4H-silicon carbide, (Sc_Si + C_i) complex, 4H polytype, charge 0, spin 1/2, on the quasi-cubic site of Si, about Cs symmetry, nucleus: Si with 4 C at 1.75 to 1.86 Å, 2.82 Å from the atom with the most spin by r2SCAN on HSE06 geometries (remark: the isotropic part lacks core polarization) → ²⁹Si isotropic hf coupling (Axx + Ayy + Azz)/3 -87.4 MHz, A_dip(²⁹Si) (A∥ = A_iso + 2A_dip) -12.6 MHz
diamond cubic Si (Fd-3m), Cl on Si's site, charge 0, spin 1/2, about C1 symmetry, nucleus: Si with 4 Si at 2.35 to 2.36 Å, 6.81 Å from the atom with the most spin by HSE06 hybrid DFT (remark: may be spin-contaminated; rough, as it's sensitive to the k-mesh; the isotropic part lacks core polarization) → ²⁹Si isotropic hf coupling (Axx + Ayy + Azz)/3 40.1 MHz, A_dip(²⁹Si) (A∥ = A_iso + 2A_dip) 2.58 MHz